Simulation summary

formula & symmetry & theory & calculated band gap [eV] \\
\hline
BaPt2Al intermetallic & #59 & DFT-r2SCAN & 0.00 \\